Simulation summary

## pyridine(ads) on the bare (111) facet of Pd, coverage 0.95 per nm², intact
vdW-DF2 results
remark: the same calculation in r2SCAN+rVV10 missed its lab check
adsorption energy (negative if bound): -0.90 eV

## GeH4 adsorbate on a bare silicon (100) substrate, p(2×2) buckled-dimer surface, coverage 0.85 per nm², intact
HSE06-D3//r2SCAN+rVV10 results
remark: the same calculation in r2SCAN+rVV10 missed its lab check; at best metastable, as a reacted form is lower in r2SCAN+rVV10
adsorption energy (negative if bound): -0.60 eV